Crystal; Space group; Case; Method; Result
ordered Ge1.5Si1.5N4; #6; neutral Va_Si center (site 1 of 3), periodic cell with 28 atoms; GGA-PBEsol; net μ_spin per cell 4 μB
Zr3Si3N8; R3; neutral F interstitial, 28-atom cell; GGA-PBE; "net μ_spin per cell 1 μB; largest local spin magnetic moment μ_spin 0.424 μB"